| Crystal | Space group | Method | Remark | Excess enthalpy over a mechanical mixture of Pmmn Ca2OS and Pmmn Cd2OS [meV per atom] |
|---|---|---|---|---|
| CdCaOS | No. 25 | r2SCAN | doubtful: the cell and its end members may not have kept one structure | -12.42 |